Q: What does harmonic transition-state theory on RPBE//rev-vdW-DF2 give for the dissociation of adsorbed MoO2Cl2 into adsorbed MoO2Cl and Cl on Cl-precovered Mo(110) (8.0 Cl atoms per nm²) (1.12 nm² cell) (remark: the layer rearranges into a higher form than its reference, and a lower one may exist; may be too fast, as any rise to the separated fragments isn't counted; the reactant is unbound in this method, so this means little)?
A: The lg(k_fwd/s⁻¹) at 200 °C is 8.2, the lg(k_fwd/s⁻¹) at 300 °C is 9.0 and the lg(k_fwd/s⁻¹) at 400 °C is 9.6.

Task: estimate the harmonic transition-state theory on RPBE//rev-vdW-DF2 result for the reaction MoH2Cp2* + H* → MoH2(Cp)* + CpH* on Si-terminated Mo3Si(110) (remark: the saddle is only one stage's, and another may be higher; DFT didn't follow the whole path).
Answer: base-10 logarithm of the per-site forward rate constant in s⁻¹ at 200 °C and unit coverages 5.7, base-10 logarithm of the per-site forward rate constant in s⁻¹ at 300 °C and unit coverages 7.0, base-10 logarithm of the per-site forward rate constant in s⁻¹ at 400 °C and unit coverages 7.9 and log10 of the reverse rate coefficient in s⁻¹ per surface site at 300 °C, for unit coverages of the reacting species -5.3

Q: What does harmonic transition-state theory on optB88-vdW//rev-vdW-DF2 give for the dissociation of adsorbed Al(CH3CH(CH2)CH3)(CH2CHCH2) into adsorbed Al(CH2CHCH2) and adsorbed CH3CH(CH2)CH3 on Al/Ir-terminated IrAl(110) (remark: the same calculation in rev-vdW-DF2 missed its lab check on barriers)?
A: The lg(k_fwd/s⁻¹) at 200 °C is 2.7, the lg(k_fwd/s⁻¹) at 300 °C is 4.4, the lg(k_fwd/s⁻¹) at 400 °C is 5.6 and the log10 of the reverse rate coefficient in s⁻¹ per surface site at 300 °C, for unit coverages of the reacting species is 8.3.

Q: What does harmonic transition-state theory on rev-vdW-DF2 give for the decomposition AlH(CH3)2Br* → Al(CH3)2Br* + H* over Al-terminated γ-TiAl(110) (remark: this method missed its lab check on barriers; a bond is so stretched that an adsorbate may be little more than its pieces; the saddle has no imaginary mode on a rigid slab)?
A: The lg(k_fwd/s⁻¹) at 200 °C is 12.1, the lg(k_fwd/s⁻¹) at 300 °C is 12.2 and the lg(k_fwd/s⁻¹) at 400 °C is 12.2.

Task: estimate the harmonic transition-state theory on RPBE//rev-vdW-DF2 result for the reaction RuO(EtCp)* → Ru(EtCp)* + O* on Ru(10-11).
Answer: lg(k_fwd/s⁻¹) at 200 °C 11.4, lg(k_fwd/s⁻¹) at 300 °C 11.6, lg(k_fwd/s⁻¹) at 400 °C 11.8 and log10 of the reverse rate coefficient in s⁻¹ per surface site at 300 °C, for unit coverages of the reacting species 6.7

Q: What does harmonic transition-state theory on rev-vdW-DF2 give for the reaction CH3C* → CH2C* + H* on Si-terminated ZrSi2(021) (axes c < a < b) (remark: this method missed its lab check on barriers)?
A: The lg(k_fwd/s⁻¹) at 200 °C is 4.7, the lg(k_fwd/s⁻¹) at 300 °C is 6.0, the lg(k_fwd/s⁻¹) at 400 °C is 6.9 and the log10 of the reverse rate coefficient in s⁻¹ per surface site at 300 °C, for unit coverages of the reacting species is 7.3.

Task: estimate the harmonic transition-state theory on rev-vdW-DF2 result for the elementary step *IrH → *Ir + *H on Ir(111) (remark: this method missed its lab check on barriers).
Answer: lg(k_fwd/s⁻¹) at 200 °C 9.1, lg(k_fwd/s⁻¹) at 300 °C 9.8, lg(k_fwd/s⁻¹) at 400 °C 10.4 and log10 of the reverse rate coefficient in s⁻¹ per surface site at 300 °C, for unit coverages of the reacting species 10.6

Task: estimate the harmonic transition-state theory on r²SCAN+rVV10//rev-vdW-DF2 result for the bond-breaking step that turns adsorbed CH3CH(CH2)NC(CH3)NCH(CH3)CH3 into adsorbed CH3CH(CH)NC(CH3)NCH(CH3)CH3 plus hydrogen adatom on Al/Co-terminated CoAl(110) (remark: the same calculation in rev-vdW-DF2 missed its lab check on barriers; the program warned about an electronic state; the slab's lower magnetic state isn't used).
Answer: lg(k_fwd/s⁻¹) at 200 °C 10.2, lg(k_fwd/s⁻¹) at 300 °C 10.7, lg(k_fwd/s⁻¹) at 400 °C 11.1 and log10 of the reverse rate coefficient in s⁻¹ per surface site at 300 °C, for unit coverages of the reacting species 7.7

Q: What does harmonic transition-state theory on r²SCAN+rVV10//rev-vdW-DF2 give for the reaction Al(iPr-amd)(CH3)* → Al(CH3)* + iPr-amd* on Cu(111) (iPr-amd: N,N'-diisopropylacetamidinate) (remark: the same calculation in rev-vdW-DF2 missed its lab check on barriers; the saddle has no imaginary mode on a rigid slab)?
A: The lg(k_fwd/s⁻¹) at 200 °C is -0.3, the lg(k_fwd/s⁻¹) at 300 °C is 1.8, the lg(k_fwd/s⁻¹) at 400 °C is 3.3 and the log10 of the reverse rate coefficient in s⁻¹ per surface site at 300 °C, for unit coverages of the reacting species is 9.5.

Task: estimate the harmonic transition-state theory on RPBE//rev-vdW-DF2 result for the reaction NH2* → NH* + H* on Si-terminated TiSi(210) (axes b < c < a).
Answer: lg(k_fwd/s⁻¹) at 200 °C 3.5, lg(k_fwd/s⁻¹) at 300 °C 5.2, lg(k_fwd/s⁻¹) at 400 °C 6.4 and log10 of the reverse rate coefficient in s⁻¹ per surface site at 300 °C, for unit coverages of the reacting species 2.1

Task: estimate the harmonic transition-state theory on r²SCAN+rVV10//rev-vdW-DF2 result for the cleavage of adsorbed CH2CH into adsorbed CH2C and one H adatom on the Si-terminated (021) face of TiSi2 in the C49 structure (lattice constants ordered a < c < b) (remark: the same calculation in rev-vdW-DF2 missed its lab check on barriers).
Answer: lg(k_fwd/s⁻¹) at 200 °C 6.6, lg(k_fwd/s⁻¹) at 300 °C 7.7, lg(k_fwd/s⁻¹) at 400 °C 8.5 and log10 of the reverse rate coefficient in s⁻¹ per surface site at 300 °C, for unit coverages of the reacting species 8.1

Q: What does harmonic transition-state theory on rev-vdW-DF2 give for the reaction Ta((CH3)3CN)(N(CH3)2)3* → Ta((CH3)3CN)(CH3NCH2)(N(CH3)2)2* + H* on Al-terminated Al3Ta(110) (remark: this method missed its lab check on barriers; the barrier may be too low, as DFT didn't follow the whole path)?
A: The lg(k_fwd/s⁻¹) at 200 °C is 0.9, the lg(k_fwd/s⁻¹) at 300 °C is 3.0, the lg(k_fwd/s⁻¹) at 400 °C is 4.4, the log10 of the reverse rate coefficient in s⁻¹ per surface site at 300 °C, for unit coverages of the reacting species is 2.5 and the log10 γ at 300 °C, γ = reaction probability per gas-surface collision is 0.0.

Task: estimate the harmonic transition-state theory on optB88-vdW//rev-vdW-DF2 result for the reaction Ta(CH3O)* + H* → Ta* + CH3OH* on N-terminated ε-TaN(10-11) (remark: the same calculation in rev-vdW-DF2 missed its lab check on barriers; only an estimate, as no saddle converged).
Answer: base-10 logarithm of the per-site forward rate constant in s⁻¹ at 200 °C and unit coverages -22.3, base-10 logarithm of the per-site forward rate constant in s⁻¹ at 300 °C and unit coverages -16.3, base-10 logarithm of the per-site forward rate constant in s⁻¹ at 400 °C and unit coverages -12.1 and log10 of the reverse rate coefficient in s⁻¹ per surface site at 300 °C, for unit coverages of the reacting species 5.4

Task: estimate the harmonic transition-state theory on rev-vdW-DF2 result for dissociation of adsorbed CH3N into CH3* and N* on Al-terminated θ-CuAl2(001) (remark: this method missed its lab check on barriers).
Answer: lg(k_fwd/s⁻¹) at 200 °C -4.1, lg(k_fwd/s⁻¹) at 300 °C -1.0, lg(k_fwd/s⁻¹) at 400 °C 1.2 and log10 of the reverse rate coefficient in s⁻¹ per surface site at 300 °C, for unit coverages of the reacting species -3.5

Q: What does harmonic transition-state theory on r²SCAN+rVV10//rev-vdW-DF2 give for the hydrogen transfer step MeC(NiPr)2* + H2O* → MeC(NiPr)(NHiPr)* + OH* on Co(0001) (HiPr-amd: N,N'-diisopropylacetamidine, iPr-amd: N,N'-diisopropylacetamidinate) (remark: the same calculation in rev-vdW-DF2 missed its lab check on barriers)?
A: The base-10 logarithm of the per-site forward rate constant in s⁻¹ at 200 °C and unit coverages is 8.7, the base-10 logarithm of the per-site forward rate constant in s⁻¹ at 300 °C and unit coverages is 9.1, the base-10 logarithm of the per-site forward rate constant in s⁻¹ at 400 °C and unit coverages is 9.3 and the log10 of the reverse rate coefficient in s⁻¹ per surface site at 300 °C, for unit coverages of the reacting species is 8.9.

Q: What does harmonic transition-state theory on rev-vdW-DF2 give for the reaction CH3CHCH2* → CH2CHCH2* + H* on Co/Si-terminated CoSi(100) (remark: this method missed its lab check on barriers)?
A: The lg(k_fwd/s⁻¹) at 200 °C is 6.9, the lg(k_fwd/s⁻¹) at 300 °C is 7.8, the lg(k_fwd/s⁻¹) at 400 °C is 8.5, the log10 of the reverse rate coefficient in s⁻¹ per surface site at 300 °C, for unit coverages of the reacting species is 8.5 and the log10 γ at 300 °C, γ = reaction probability per gas-surface collision is 0.0.

Q: What does harmonic transition-state theory on r²SCAN+rVV10//rev-vdW-DF2 give for loss of one F atom from adsorbed TaF2 to the surface, forming TaF* and F*, on Si-terminated TaSi2(10-12) (remark: the same calculation in rev-vdW-DF2 missed its lab check on barriers)?
A: The lg(k_fwd/s⁻¹) at 200 °C is 10.0, the lg(k_fwd/s⁻¹) at 300 °C is 10.4, the lg(k_fwd/s⁻¹) at 400 °C is 10.7 and the log10 of the reverse rate coefficient in s⁻¹ per surface site at 300 °C, for unit coverages of the reacting species is 9.6.

Q: What does harmonic transition-state theory on rev-vdW-DF2 give for the reaction TiCpCl* → TiCl* + (Cp)* on N/Ti-terminated TiN(100) (remark: this method missed its lab check on barriers)?
A: The lg(k_fwd/s⁻¹) at 200 °C is -8.2, the lg(k_fwd/s⁻¹) at 300 °C is -4.3, the lg(k_fwd/s⁻¹) at 400 °C is -1.5 and the log10 of the reverse rate coefficient in s⁻¹ per surface site at 300 °C, for unit coverages of the reacting species is 11.2.

Task: estimate the harmonic transition-state theory on RPBE//rev-vdW-DF2 result for the elementary step RuO(OH)* → RuO* + OH* on the Ru/Si-terminated (110) surface of RuSi in the CsCl structure type.
Answer: lg(k_fwd/s⁻¹) at 200 °C 4.9, lg(k_fwd/s⁻¹) at 300 °C 6.3, lg(k_fwd/s⁻¹) at 400 °C 7.3 and log10 of the reverse rate coefficient in s⁻¹ per surface site at 300 °C, for unit coverages of the reacting species 4.7

Task: estimate the harmonic transition-state theory on RPBE//rev-vdW-DF2 result for the decomposition of adsorbed HCl to Cl and H adatoms on the Si-terminated (10-11) face of hexagonal-phase MoSi2.
Answer: lg(k_fwd/s⁻¹) at 200 °C 8.6, lg(k_fwd/s⁻¹) at 300 °C 9.1, lg(k_fwd/s⁻¹) at 400 °C 9.5, log10 of the reverse rate coefficient in s⁻¹ per surface site at 300 °C, for unit coverages of the reacting species 0.8 and log10 γ at 300 °C, γ = reaction probability per gas-surface collision -5.2

Task: estimate the harmonic transition-state theory on RPBE//rev-vdW-DF2 result for the bond-breaking step that turns adsorbed CHC into adsorbed C2 plus hydrogen adatom on Ni/Si-terminated NiSi(111) (remark: the surface itself rearranges).
Answer: lg(k_fwd/s⁻¹) at 200 °C 2.8, lg(k_fwd/s⁻¹) at 300 °C 4.7, lg(k_fwd/s⁻¹) at 400 °C 6.0 and log10 of the reverse rate coefficient in s⁻¹ per surface site at 300 °C, for unit coverages of the reacting species 4.3

Q: What does harmonic transition-state theory on rev-vdW-DF2 give for the surface reaction H2O* + I* ⟶ HI* + OH* on the Al/Sc-terminated Al3Sc(111) slab (remark: this method missed its lab check on barriers)?
A: The base-10 logarithm of the per-site forward rate constant in s⁻¹ at 200 °C and unit coverages is 2.4, the base-10 logarithm of the per-site forward rate constant in s⁻¹ at 300 °C and unit coverages is 3.8, the base-10 logarithm of the per-site forward rate constant in s⁻¹ at 400 °C and unit coverages is 4.8 and the log10 of the reverse rate coefficient in s⁻¹ per surface site at 300 °C, for unit coverages of the reacting species is 9.2.

Task: estimate the harmonic transition-state theory on RPBE//rev-vdW-DF2 result for CH2NH* → CH2* + NH* on Rh(111).
Answer: lg(k_fwd/s⁻¹) at 200 °C -0.2, lg(k_fwd/s⁻¹) at 300 °C 2.3, lg(k_fwd/s⁻¹) at 400 °C 4.0, log10 of the reverse rate coefficient in s⁻¹ per surface site at 300 °C, for unit coverages of the reacting species -0.7 and log10 γ at 300 °C, γ = reaction probability per gas-surface collision -8.9

Task: estimate the harmonic transition-state theory on optB88-vdW//rev-vdW-DF2 result for C2H2(ad) → CHC(ad) + H(ad) on Al/Ni-terminated NiAl(110) precovered with 12.8 × 10¹⁴ Al atoms/cm² (0.94 nm² cell) (remark: the same calculation in rev-vdW-DF2 missed its lab check on clean surfaces' barriers; the barrier may be too high, as the path starts above the reactants' lowest state).
Answer: lg(k_fwd/s⁻¹) at 200 °C -0.8, lg(k_fwd/s⁻¹) at 300 °C 1.7, lg(k_fwd/s⁻¹) at 400 °C 3.4 and log10 γ at 300 °C, γ = reaction probability per gas-surface collision 0.0

Q: What does harmonic transition-state theory on RPBE//rev-vdW-DF2 give for the reaction RhH(PF3)2* → Rh(PF3)2* + H* on Al/Rh-terminated RhAl(110)?
A: The lg(k_fwd/s⁻¹) at 200 °C is 12.7, the lg(k_fwd/s⁻¹) at 300 °C is 12.7, the lg(k_fwd/s⁻¹) at 400 °C is 12.8 and the log10 of the reverse rate coefficient in s⁻¹ per surface site at 300 °C, for unit coverages of the reacting species is 10.6.

Task: estimate the harmonic transition-state theory on optB88-vdW//rev-vdW-DF2 result for the reaction SiOCH(CH2N(CH3)2)(CH3)* → dmap* + Si* on Si-terminated NiSi2(111) (dmap: 1-dimethylamino-2-propoxide) (remark: the same calculation in rev-vdW-DF2 missed its lab check on barriers; no saddle was found on the path).
Answer: lg(k_fwd/s⁻¹) at 200 °C 12.4, lg(k_fwd/s⁻¹) at 300 °C 12.6, lg(k_fwd/s⁻¹) at 400 °C 12.8 and log10 of the reverse rate coefficient in s⁻¹ per surface site at 300 °C, for unit coverages of the reacting species 7.2